Computed values

Formula & Space group & System & Method & Remark & Result \\
\hline
Rb3LaCl6 & R-3, No. 148 & point defect S_Cl, 1 of 18 replaced & vdW-DF2 & - & cell spin magnetic moment 1 μ_B; maximum local spin moment 0.866 μ_B \\
Co3Ag2 & P3m1, No. 156 & point defect Pd_Ag (site 3 of 4), 25% Pd doping & PBEsol+DMFT & - & largest persistent d-electron local moment in the paramagnet 1.635 μ_B; instantaneous d-shell moment (maximum over sites) 1.879 μ_B \\
Y6PbGe3Si4 & P1, No. 1 & - & PET-OMAD-S (machine-learned potential) & - & modulus of rigidity (Hill average) 38.93 GPa; Hill-averaged Young's modulus 100.4 GPa; max. Γ phonon freq. (computed cell) 408.7 cm⁻¹; Poisson's ratio from the Hill-averaged bulk and shear moduli 0.290; polycrystalline longitudinal sound velocity 4.718 km/s; transverse acoustic velocity vT in polycrystalline form 2.566 km/s \\
L12 Pd3Sn & Pm-3m & Re substituting for Pd, 1 in 24 & SevenNet-0+D3(BJ) (machine-learned potential) & - & energy of substitution 2.34 eV \\
Zr4Rh3Co & Pm, No. 6 & - & r2SCAN & - & volume per atom 17.6 Å³ per atom \\
FeRh4Si2 (10-11) surface & R-3m, No. 166 & thickness t = 10.4 Å & r2SCAN & - & D(E) averaged from about 0.2 eV below to about 0.2 eV above EF 0.424 states/eV per atom; spin polarisation of the electronic states near the Fermi level -10.66 %; maximum local spin moment 3.345 μ_B \\
In4Al2NP5 & Pm & Ge substituting for P (site 4 of 5), 1 in 10 & r2SCAN & doubtful: the moment doesn't fit the electron count, so bands are partly filled on this k-mesh & cell spin magnetic moment 0.641 μ_B; maximum local spin moment 0.150 μ_B \\
Mg5Ag5Zn2 & C2/m, No. 12 & point defect Sn_Zn, 1 of 6 replaced & PBEsol & - & energy of substitution -0.21 eV \\
NbMnPd2 & P4/mmm & - & r2SCAN & - & D(E) averaged from about 0.4 eV below to about 0.4 eV above EF 0.460 states/eV per atom; spin polarisation of the electronic states near the Fermi level -79.29 %; maximum local spin moment 3.513 μ_B \\
Y2VO5 & C2/c, No. 15 & point defect Nb_V, 1 of 4 replaced & AM05 & doubtful: it includes the strain energy of another functional's geometry & energy of substitution 0.37 eV \\
BaZrO3 & I4/mcm & C substituting for O (6-fold site), 16.7% C & PBEsol & - & calculated energy separation between the highest filled and lowest empty states 0.000 eV \\
Ti5Ru (10-10) surface & P6_3/mmc, No. 194 & thickness t = 9.4 Å & r2SCAN & - & work function Φ 3.85 eV \\